Calculated properties

At the r²SCAN level, the (10-10) PuGa2 surface in P6/mmm (Ga termination above Pu) shows a change in distance of the outermost Ga atoms from the slab midplane on relaxation of 0.05 Å.
According to r²SCAN, the (111) spinel ZnSc2O4 surface (half a layer of Sc termination above Zn, from the bulk band edges) has a valence band maximum below the vacuum level of 4.4 eV.
According to PBE0, Be on Ga's site next to a vacancy of Ga in β-Ga2O3 in C2/m (remark: Be_Ga–v_Ga can rearrange into a lower defect) has a (2-/3-) charge transition level above the VBM of 2.82 eV.
At the HSE level, Ca interstitial migration in ordered In0.5Ga0.5As in P-4m2 (ordered zinc-blende, charge state +2) shows a ΔEm for migration in the (0 0 1) plane of 1.26 eV.
According to r2SCAN with HSE06 band edges, Cr on Hf's site in Hf2N2Se in P63/mmc (in the growth that favours it most) has a formation energy for EF in the middle of the band gap of 2.18 eV.
According to r²SCAN, the (010) VCoB3 surface in Cmcm (Co termination above B) has a vacuum work function of 5.1 eV.
According to HSE, the (21-34) YScN2 surface in R-3m (YScN2 termination above YScN2, from the bulk band edges) has an E_vac − E_CBM of 2.8 eV.
According to r²SCAN, the (10-10) hexagonal copper(II) sulfide surface (Cu (out of Cu3S) termination above Cu2S (out of Cu3S) and 4 S) has a vacuum work function of 5.2 eV.
According to r2SCAN+rVV10, ZrTe2Br2 in C2/m has a ΔEf of -1.1 eV per atom.
At the r²SCAN level, the (10-11) surface of Zr4O in R-3 (ending in Zr over Zr, Zr, O, Zr, Zr, Zr and O) shows a direction-averaged surface stress (tensile positive) of 1.9 N/m.
According to HSE, a randomly substituted solid solution of (GdxY1−x)2Ti2O7 (x = 0.25) in Fd-3m has a calculated electronic band gap of 4.5 eV.
At the r2SCAN+rVV10 with HSE06 band edges level, a Tb atom occupying a Te lattice site in Te2SO7 in Pmn21 (remark: The perfect crystal gains by a distortion that a defect or a carrier set off in another calculation, so it is probably unstable at 0 K, and these numbers are for the undistorted form; 4f levels left out) shows a (+/-) charge transition level above the VBM of 0.92 eV and a (+/-) charge transition level below the CBM of 3.53 eV.